Simulation summary

compound & symmetry & system & method & remark & result \\
\hline
AgTlSiSe$_4$ & I$\bar{4}$ & - & PBE0 & - & calculated band gap 2.21 eV \\
Nb$_4$Ru$_2$CoCu & Amm2 & - & PET-OMat-S (machine-learned potential) & - & lowest optical phonon at the zone centre (negative if imaginary) 90.70 cm⁻¹ \\
cubic thallium cadmium fluoride & - & - & HSE06 hybrid DFT & - & calculated smallest direct gap 5.539 eV; median energy of the optical transitions 9.182 eV \\
TiBi$_4$ & Ibam & - & DFT (PBEsol) & - & density of states within about 0.4 eV of the Fermi level 0.679 states/eV per atom \\
MoNi9As2 & P4/mmm & +2.4% biaxial strain in the (110) plane & r2SCAN meta-GGA & - & lattice constant a 3.565 Å; lattice constant c 11.08 Å; density 9.134 g/cm³; mean distance to the nearest neighbour 2.466 Å; shortest distance from Ni to its first shell of neighbours 2.466 Å; longest distance from Ni to its first shell of neighbours 2.646 Å \\
MnPt$_2$Ga & Fm$\bar{3}$m & - & MACE-MPA-0 (machine-learned potential) & - & volume 15.1 Å³/atom \\
NaLiAgF$_6$ & P$\bar{3}$1c & - & r2SCAN meta-GGA & doubtful: the average over energy may be far from the value at the Fermi level itself, and can even change the other way & density of states within about 0.4 eV of the Fermi level 0.612 states/eV per atom \\
Ti$_2$CrN & P6$_3$/mmc & - & r2SCAN meta-GGA & - & density of states within about 0.2 eV of the Fermi level 0.629 states/eV per atom; spin polarisation near the Fermi level 30.96 %; largest spin moment on one atom 2.967 μB \\
FeIr$_2$Al$_4$ & I4/mmm & lattice parameters set to FeCo$_2$Al$_4$ values & WC & - & density of states within about 0.2 eV of the Fermi level 0.243 states/eV per atom; largest spin moment on one atom 0.000 μB \\
Cu2Ge3 & P63/mmc & - & HSE06 hybrid DFT & - & volume 16.5 Å³/atom \\
YCu$_2$Sn$_2$ & P4/nmm & ε$_{biax}$ = +2% in the (001) plane & rMS-RPBEl & doubtful & density of states within about 0.2 eV of the Fermi level 0.312 states/eV per atom \\
SrAl2P2 & P63/mmc & - & SCAN0 & - & onset of strong absorption (10 per μm) 3.072 eV; reflectance at 589 nm 25.33 %; refractive index at 589 nm 3.027; extinction coefficient at 589 nm 0.000; refractive index at 193 nm 2.049; extinction coefficient at 193 nm 2.850 \\